Computed values

Calculations on the (010) BiPd4As3 surface [Imm2, orthorhombic] (film 18.0 angstroms in thickness) with r2SCAN+SOC (remark: doubtful: it includes the strain energy of another functional's geometry) yield a surface formation energy of 1.0 J m-2. Calculations on the (110) RhIrGe4 surface [I41/amd, tetragonal] (film 8.3 angstroms in thickness) with DFT-PBEsol yield a surface formation energy of 1.2 J m-2. With DFT-PBEsol, we obtain for the (110) Al3Ru2 surface [I4/mmm, tetragonal] (film 4.3 angstroms in thickness) a surface formation energy of 2.3 J m-2. With AM05, we obtain for the (10-10) Sn2HfMg surface [R-3m, rhombohedral] (film 8.6 angstroms in thickness) (remark: doubtful: it includes the strain energy of another functional's geometry) a surface formation energy of 1.0 J m-2. With MACE-MPA-0 (machine-learned potential), we obtain for the (10-10) Pt2Co surface [P-62m, hexagonal] (film 18.9 angstroms in thickness) a surface formation energy of 1.9 J m-2. With MS-PBEl, we obtain for the (010) SnCd2Cs2Te4 surface [C2/m, monoclinic] (film 7.0 angstroms in thickness) (remark: doubtful: it includes the strain energy of another functional's geometry) a surface formation energy of 0.2 J m-2. Calculations on the (100) surface of FePtCu2 [I-4m2] (7.4 Å film) with r2SCAN+rVV10 (remark: doubtful: it includes the strain energy of another functional's geometry) yield a surface formation energy of 2.3 J m-2. Calculations on the (100) Ba3GeO surface [Pnma, orthorhombic] (film 3.8 angstroms in thickness) with MACE-MPA-0 (machine-learned potential) yield a surface formation energy of 0.4 J m-2. With CHGNet 0.3.0 (machine-learned potential), we obtain for the (11-20) ULiO3 surface [R3c, rhombohedral] (film 10.8 angstroms in thickness) a surface formation energy of 0.7 J m-2. Calculations on the (11-20) Sc2TeSe surface [P63/mmc, hexagonal] (film 7.8 angstroms in thickness) with PET-OMat-S (machine-learned potential) yield a surface formation energy of 0.7 J m-2. Calculations on the (001) WTi4 surface [P21/m, monoclinic] (film 20.7 angstroms in thickness) with DFT (r2SCAN) yield a surface formation energy of 2.1 J m-2. Calculations on the (110) surface of Ca5Ag [P4/mmm] (10.6 Å film) with HISS (remark: doubtful: it includes the strain energy of another functional's geometry) yield a surface formation energy of 0.5 J m-2. Calculations on the (11-20) Ga2CuNi3Zr2 surface [P3m1, trigonal] (film 4.1 angstroms in thickness) with DFT-PBEsol yield a surface formation energy of 2.0 J m-2. With r2SCAN+rVV10, we obtain for the (010) Ni5Ru surface [Pmmn, orthorhombic] (film 15.0 angstroms in thickness) (remark: doubtful: it includes the strain energy of another functional's geometry) a surface formation energy of 2.8 J m-2. Calculations on the (001) NiZrGe surface [Pnma, orthorhombic] (film 7.3 angstroms in thickness) with DFT (LDA) (remark: doubtful: it includes the strain energy of another functional's geometry) yield a surface formation energy of 2.6 J m-2. Calculations on the (110) surface of AuInSb [F-43m] (4.7 Å film) with PET-OMat-S (machine-learned potential) yield a surface formation energy of 0.3 J m-2. With EAM (force field), we obtain for the (110) WTa surface [Fd-3m, cubic] (film 9.1 angstroms in thickness) a surface formation energy of 2.3 J m-2. With PET-MAD-S 1.6 (machine-learned potential), we obtain for the (110) GaZnPdRh surface [F-43m, cubic] (film 12.7 angstroms in thickness) a surface formation energy of 1.4 J m-2. Calculations on the (110) surface of HfPd2Au [P4/mmm] (4.8 Å film) with r2SCAN+SOC (remark: doubtful: it includes the strain energy of another functional's geometry) yield a surface formation energy of 1.4 J m-2. With DFT-PBEsol, we obtain for the (010) WSrBa2O6 surface [C2/m, monoclinic] (film 6.0 angstroms in thickness) a surface formation energy of 0.8 J m-2. Calculations on the (010) AuAg3S2 surface [Ibam, orthorhombic] (film 19.0 angstroms in thickness) with PET-OMAD-S (machine-learned potential) yield a surface formation energy of 0.2 J m-2. With r2SCAN+SOC, we obtain for the (100) surface of TiSbTe [Immm] (11.1 Å film) (remark: doubtful: it includes the strain energy of another functional's geometry) a surface formation energy of 1.0 J m-2. With r2SCAN+SOC, we obtain for the (101) AuRu4Sc5 surface [P4/mmm, tetragonal] (film 9.4 angstroms in thickness) (remark: doubtful: it includes the strain energy of another functional's geometry) a surface formation energy of 2.2 J m-2. With hybrid DFT (HSE06), we obtain for the (11-20) CuMgAs surface [P63mc, hexagonal] (film 8.2 angstroms in thickness) (remark: doubtful: it includes the strain energy of another functional's geometry) a surface formation energy of 0.8 J m-2. With hybrid DFT (HSE06), we obtain for the (100) NbTe4 surface [P4/mcc, tetragonal] (film 19.5 angstroms in thickness) a surface formation energy of 0.1 J m-2. With EAM (force field), we obtain for the (100) AlPd8Fe2 surface [C2/m, monoclinic] (film 13.2 angstroms in thickness) a surface formation energy of 1.9 J m-2. With DFT (LDA), we obtain for the (100) Al2Ti surface [Pmmn, orthorhombic] (film 7.7 angstroms in thickness) (remark: doubtful: it includes the strain energy of another functional's geometry) a surface formation energy of 1.7 J m-2. Calculations on the (010) Sn3HgSbAs surface [P21/m, monoclinic] (film 8.2 angstroms in thickness) with DFT-PBEsol yield a surface formation energy of 0.5 J m-2. Calculations on the (010) BiSc2SbO8 surface [Cmmm, orthorhombic] (film 10.4 angstroms in thickness) with DFT-PBEsol yield a surface formation energy of 0.7 J m-2. Calculations on the (110) In2CuPd3 surface [P4/mmm, tetragonal] (film 6.9 angstroms in thickness) with DFT-PBEsol yield a surface formation energy of 1.0 J m-2. With hybrid DFT (HSE06), we obtain for the (110) In3Ti2 surface [P4/m, tetragonal] (film 9.5 angstroms in thickness) (remark: doubtful: it includes the strain energy of another functional's geometry) a surface formation energy of 1.4 J m-2. With r2SCAN+D3(BJ), we obtain for the (100) AlGa4P4As surface [I-4m2, tetragonal] (film 7.8 angstroms in thickness) (remark: doubtful: it includes the strain energy of another functional's geometry) a surface formation energy of 1.0 J m-2.